{"formula": "Hf3NbAl2C2", "sg": "P3m1", "case": "neutral Hf vacancy (site 3 of 3), 32-atom cell", "xc": "PBEsol", "density of states within about 0.4 eV of the Fermi energy [states/eV per atom]": 0.517}